Simulation summary

Formula & Space group & System & Functional & Remark & Result \\
\hline
β-Si3N4 & #176 & complex of a C dopant on a N site and an O interstitial, charge +2, spin 1/2, on the N site with 3 Si at a mean 1.73 Å, about C1 symmetry, nucleus: Si with 3 N at 1.67 to 1.70 Å and 1 O at 1.78 Å, 2.62 Å from the atom with the most spin & r2SCAN on HSE06 geometries & - & net unpaired spin inside the atomic Voronoi polyhedron 0.011 electrons \\
α-quartz SiO2 & P3221 & vacancy of Si, charge -3, spin 1/2, about C1 symmetry, nucleus: Si with 4 O at 1.61 to 1.64 Å, 1.61 Å from the atom with the most spin & r2SCAN on HSE06 geometries & HSE06, which gave the structure, may spread the hole too far & net unpaired spin inside the atomic Voronoi polyhedron 0.001 electrons \\
4H-SiC & - & complex of a B dopant on a C site and a C vacancy, 4H polytype, charge 0, spin 1/2, on the quasi-cubic site of C and the quasi-cubic site of C, about C1 symmetry, nucleus: Si with 3 C at 1.87 to 1.92 Å, 3.21 Å from the atom with the most spin & PBEsol on HSE06 geometries & - & net unpaired spin inside the atomic Voronoi polyhedron 0.157 electrons \\
Si & - & substitutional Cu atom, charge 0, spin 1/2, about Cs symmetry, nucleus: Si with 1 Cu at 2.28 Å and 3 Si at 2.32 to 2.37 Å, 3.8 Å from the atom with the most spin & HSE06 & not the lowest state that a search found; not HSE06's ground state; may be spin-contaminated; sensitive to the k-mesh & net unpaired spin inside the atomic Voronoi polyhedron 0.113 electrons; spin-up minus spin-down s occupation in the atom's PAW sphere 0.008 electrons; l = 1 component of the spin population in the atom's PAW sphere 0.044 electrons; atomic d spin population ρd (PAW sphere) 0.002 electrons \\